First-principles data

orthorhombic YNaSiO4 [Pnma] / r²SCAN / bulk-to-shear modulus ratio 1.94 / vl 6.89 km s⁻¹ / vt 3.81 km s⁻¹ / mean sound speed 4.25 km s⁻¹ / ΘD 536 K / minimum phonon thermal conductivity 1.5 W/(m·K)